Computed values

| compound | case | method | remark | result |
|---|---|---|---|---|
| wurtzite-type Al0.75Sc0.25N with lanthanum substituted on 16.7% of the cation sites | (0001) thin film, -1% epitaxial strain, one Al28Sc12La8N48 SQS supercell, lowest unconstrained path found for ferroelectric switching of 48 f.u. | DFT (PBEsol) | not checked against measurements; the path passes a structure below both polar states; the saddle is unconfirmed | polarization switching barrier 24.9 meV per formula unit |
| wurtzite-type AlN with lanthanum substituted on 8.33% of the cation sites | (0001) thin film, +1% epitaxial strain, one Al44La4N48 SQS supercell, lowest unconstrained path found for ferroelectric switching of 48 f.u. | DFT (PBEsol) | not checked against measurements | polarization switching barrier 58.8 meV per formula unit |
| polar orthorhombic (Pca21) ZrO2 with Fe on 18.8% of the cation sites and compensating vacancies on 4.69% of the O sites | no applied stress, one quasirandom Zr26Fe6O61 supercell, single-domain homogeneous reversal by way of the T phase (P4_2/nmc) | DFT (PBEsol) | not checked against measurements; includes an atom's hop to another site; probably an upper bound; an electronic state is unsure | polarization switching barrier 15.4 meV per formula unit |
| wurtzite AlN with Mg on 8.33% of the cation sites and Ti on 8.33% of the cation sites | stress-free, one quasi-random Al40Mg4Ti4N48 cell, uniform polarization reversal through the layered hexagonal structure | DFT (PBEsol) | not checked against measurements | polarization switching barrier 116.4 meV per formula unit; energy of the switched state relative to the initial state, with the dopant sites unchanged 5.4 meV per formula unit; spontaneous polarisation along c, taken as half the switched charge 127.8 μC/cm² |
| ZrO2 (polar orthorhombic, No. 29) doped with Gd on 3.12% of cation sites and F on 1.56% of anion sites | no applied stress, one quasirandom Zr31GdO63F supercell, single-domain homogeneous reversal by way of the T phase (P4_2/nmc) | DFT (PBEsol) | not checked against measurements | polarization switching barrier 39.9 meV per formula unit; energy of the switched state relative to the initial state, with the dopant sites unchanged 2.5 meV per formula unit; spontaneous polarisation along c, taken as half the switched charge 52.4 μC/cm² |
| polar orthorhombic (Pca21) Hf0.5Zr0.5O2 with Ga on 6.25% of the cation sites and compensating vacancies on 1.56% of the O sites | ε = -1% (biaxial), (001) film, Hf15Zr15Ga2O63 SQS supercell, uniform P reversal, oxygen moving across the cation planes via a Pbcm structure | DFT (LDA) | not checked against measurements | polarization switching barrier 132.8 meV per formula unit; energy of the switched state relative to the initial state, with the dopant sites unchanged 8.2 meV per formula unit; spontaneous polarisation along c, taken as half the switched charge 70.5 μC/cm² |
| ZrO2 (polar orthorhombic, No. 29) doped with Al on 6.25% of cation sites and F on 3.12% of anion sites | no applied stress, one quasirandom Zr30Al2O62F2 supercell, single-domain homogeneous reversal by way of the T phase (P4_2/nmc) | DFT (PBEsol) | not checked against measurements | polarization switching barrier 41.7 meV per formula unit; energy of the switched state relative to the initial state, with the dopant sites unchanged 24.1 meV per formula unit; spontaneous polarisation along c, taken as half the switched charge 45.8 μC/cm² |
| polar orthorhombic (Pca21) ZrO2 | (001) film at -3% biaxial strain, uniform polarization reversal with the polar and spacer layers swapping roles | DFT (LDA) | not checked against measurements | polarization switching barrier 39.1 meV per formula unit; spontaneous polarisation along c, taken as half the switched charge 64.9 μC/cm² |
| Mg-Ta co-doped wurtzite AlN with 16.7% Mg and 8.33% Ta on the cation sites | film orientation (0001), biaxial strain 0%, one Al36Mg8Ta4N48 SQS, switching path: uniform, via layered hexagonal | HSE06 on r²SCAN+rVV10 geometries | not checked against measurements | polarization switching barrier 318.0 meV per formula unit |
| polar orthorhombic (Pca21) Hf0.5Zr0.5O2 with Ca on 3.12% of the cation sites and compensating vacancies on 1.56% of the O sites | (001) film, +2% biaxial strain, Zr16Hf15CaO63 SQS cell, homogeneous polarization switching with polar and spacer layers interchanged | DFT (LDA) | not checked against measurements | polarization switching barrier 23.4 meV per formula unit; energy of the switched state relative to the initial state, with the dopant sites unchanged 12.3 meV per formula unit; spontaneous polarisation along c, taken as half the switched charge 46.6 μC/cm² |
| polar orthorhombic (Pca21) HfO2 with Al on 6.25% of the cation sites and compensating vacancies on 1.56% of the O sites | (001) thin film, 0% epitaxial strain, one Hf30Al2O63 SQS supercell, lowest unconstrained path found for ferroelectric switching of 32 f.u. | r²SCAN+rVV10 | not checked against measurements | polarization switching barrier 35.9 meV per formula unit |
| wurtzite-type AlN with lutetium substituted on 33.3% of the cation sites | film orientation (0001), biaxial strain +1%, one Al32Lu16N48 SQS, switching path: uniform, via layered hexagonal | DFT (PBEsol) | not checked against measurements | polarization switching barrier 220.2 meV per formula unit; energy of the switched state relative to the initial state, with the dopant sites unchanged 1.6 meV per formula unit; spontaneous polarisation along c, taken as half the switched charge 101.5 μC/cm² |